When SrCu₂Al₃ in No. 63 is calculated with DFT-r2SCAN, the elastic shear modulus is 54 GPa and the Young's modulus E is 132 GPa. We ran r2SCAN+rVV10 on Sc₄C₂S in No. 166 and found that its elastic shear modulus is 65 GPa and its Young's modulus E is 159 GPa.